DFT results

Compound  Space group  System  Functional  Result
Ag4 Au1 Sb2 Sn1  P-4m2, #115  -  GGA-PBEsol  mean atomic volume 19.9 Å³ per atom
hexagonal KLiSO4  -  phosphorus at the oxygen position (2-fold site), 1 in 24  vdW-DF-cx  total magnetic moment per cell 1 Bohr magnetons; largest local spin magnetic moment μ_spin 0.776 Bohr magnetons